Computed values

| Compound | Case | Method | Remark | Transition-state energy (relative to the separated reactants) [eV] | Activation barrier (from the adsorbed state) [eV] | Reaction energy (from the separated reactants to the adsorbed products) [eV] | Reaction energy (from the separated reactants to the separated products) [eV] |
|---|---|---|---|---|---|---|---|
| amorphous InGaZnO4 with 6.9 OH per nm² | reaction [C6H6N]* + Hf(NMe2)4 → NMe2* + [C6H6N]Hf(NMe2)3 (Hf(NMe2)4 = tetrakis(dimethylamido)hafnium) at a full inhibitor layer of aniline (bound by aniline + OH* → C6H6N* + H2O; 4.3 per nm²), less one molecule per cell,, 1.16 nm² cell | optB88-vdW//r2SCAN+rVV10 | not checked against measurements; may be too low, as electrons probably enter the slab's coarsely sampled conduction band; one patch of a glass that a learned potential made; the slab has a lower form | 1.36 | 2.53 | -0.18 | 0.45 |